First-principles data

Task: estimate the r²SCAN result for a (10-10)-oriented S2SeZn3 surface (space group P31m, #157) (thickness t = 11.5 Å).
Answer: surface formation energy 0.4 J m⁻²

Task: estimate the r²SCAN result for a neutral silicon vacancy defect (site 3 of 4) in C5Ge2Si7 (space group Imm2, #44) (28-site supercell).
Answer: mean outward NN displacement Δr around the defect 0.029 Å and greatest distance moved by any host atom 1.891 Å

Task: estimate the GGA-PBEsol result for a (101)-oriented AuCu8 surface (space group I4/mmm, #139) (thickness t = 9.9 Å).
Answer: calculated electronic band gap 0.0 eV

Task: estimate the HISS result for zirconium at the yttrium position (next to 3 P and 3 Te) in P3SeTe4Y8 (space group R-3m, #166) (1 in every 16 substituted).
Answer: density of states N(E) averaged over approximately E_F ± 0.4 eV 0.300 states/eV per atom

Task: estimate the GGA-PBEsol result for titanium at the silicon position in CuO3Si (space group Pmma, #51) (12.5% Ti-doped) (remark: not the ground state).
Answer: total spin magnetic moment of the cell 8 μB and largest local spin magnetic moment μ_spin 0.687 μB

Task: estimate the HSE result for Al2Co3NiPt4 (space group Amm2, #38).
Answer: magnetization M 0.8 μB/atom

Task: estimate the r²SCAN result for ordered HfTa1.5Nb0.5WSi2 (space group Pm, #6).
Answer: volume per atom 16 Å³ per atom

Task: estimate the r²SCAN result for the (010) surface of KBr3 (space group P-1) (12.3 Å film).
Answer: CBM depth below vacuum 4.7 eV

Task: estimate the HSE12s result for a (100)-oriented ordered AgTe0.5S0.5 surface (space group Cmc2_1, #36) (thickness t = 4.4 Å).
Answer: calculated smallest valence-to-conduction band gap at the same k-point 2.167 eV

Q: What does LDA give for the (110) surface of HfCrFeAl (space group F-43m) (4.3 Å film)?
A: The magnetization M is 0.9 μB/atom.

Q: What does PBEsol+SOC give for a (311)-oriented CmO2 surface (space group Fm-3m, #225) (thickness t = 9.7 Å) (remark: doubtful)?
A: The density of states N(E) averaged over approximately E_F ± 0.2 eV is 0.664 states/eV per atom.

Q: What does HSE give for a (10-11)-oriented Ge4Pd2Pt surface (space group R-3m, #166) (thickness t = 13.5 Å)?
A: The density of states N(E) averaged over approximately E_F ± 0.2 eV is 0.302 states/eV per atom.